Formula	System	Method	Remark	Stable charge state q for all Fermi levels in the gap of the WS₂ monolayer [e]
an O dangling bond (backed by three Hf) with F in place of the O near the interface of amorphous HfO2 on monolayer WS2	1.5 Å into the amorphous HfO2 from interface 2	HSE06+D3(BJ)	one site in one model; shallow levels aren't counted	0.00